{"compound": "W(C₂H₄)* on W(110)", "method": "rev-vdW-DF2", "d(W–H) in the adsorbate [Å]": 2.10}